First-principles data

When MgGa9Al2 (P4/mmm) is calculated with r²SCAN, the interband ε2 (3 eV) is 4.9 and the interband ε2 (5 eV) is 1.1. When La2Au4Sn3Ge (P-4m2) is calculated with r²SCAN, the interband ε2 (3 eV) is 13 and the interband ε2 (5 eV) is 6.4. We ran r²SCAN on GaAu₈Cu₆ (R3̄) and found that its interband ε2 (3 eV) is 7.4 and its interband ε2 (5 eV) is 4.5. We ran r²SCAN on Cr₈Ta₃Ti (R3m) and found that its interband ε2 (0.5 eV) is 39, its interband ε2 (0.75 eV) is 25, its interband ε2 (1 eV) is 22, its interband ε2 (1.25 eV) is 31, its interband ε2 (1.5 eV) is 39 and its interband ε2 (2 eV) is 50. When In₁₂RhY₄ (Im3̄m) is calculated with r²SCAN, the interband ε2 (0.5 eV) is 90, the interband ε2 (0.75 eV) is 57, the interband ε2 (1 eV) is 59, the interband ε2 (1.25 eV) is 38, the interband ε2 (1.5 eV) is 26 and the interband ε2 (2 eV) is 25. We ran r²SCAN on Bi₂Zr₂Hf₃ (C2/m) and found that its interband ε2 (0.5 eV) is 60, its interband ε2 (0.75 eV) is 38, its interband ε2 (1 eV) is 27, its interband ε2 (1.25 eV) is 27, its interband ε2 (1.5 eV) is 24 and its interband ε2 (2 eV) is 19. We ran r²SCAN on Sc₈P₃Se₄S (R3̄m) and found that its interband ε2 (3 eV) is 6.2 and its interband ε2 (5 eV) is 9.4. When Zn₂Au₂Y₂LaSi₄ (Immm) is calculated with r²SCAN, the interband ε2 (3 eV) is 15 and the interband ε2 (5 eV) is 8.6. When BePt₄Co (P4/mmm) is calculated with r²SCAN, the interband ε2 (3 eV) is 12 and the interband ε2 (5 eV) is 6.4. When AlZnAu₂Sr (I4̄m2) is calculated with r²SCAN, the interband ε2 (0.5 eV) is 56, the interband ε2 (0.75 eV) is 31, the interband ε2 (1 eV) is 22, the interband ε2 (1.25 eV) is 29, the interband ε2 (1.5 eV) is 26 and the interband ε2 (2 eV) is 18. We ran r²SCAN on MgTaNi2 (P4/mmm) and found that its interband ε2 (3 eV) is 12 and its interband ε2 (5 eV) is 11. When CuNi (Cmmm) is calculated with r²SCAN, the interband ε2 (3 eV) is 9.6 and the interband ε2 (5 eV) is 5.9. We ran r²SCAN on Ga₂Au₂HfSc (P6̄m2) and found that its interband ε2 (3 eV) is 14 and its interband ε2 (5 eV) is 10. When Bi₂SnIn₈ (Immm) is calculated with r²SCAN, the interband ε2 (3 eV) is 8.4 and the interband ε2 (5 eV) is 2.2. When PdNi₂Nb₈Sb₄ (I4̄2m) is calculated with r²SCAN, the interband ε2 (3 eV) is 18 and the interband ε2 (5 eV) is 12. We ran r²SCAN on SnPd₄La₂P₃ (P4̄m2) and found that its interband ε2 (3 eV) is 11 and its interband ε2 (5 eV) is 9.1.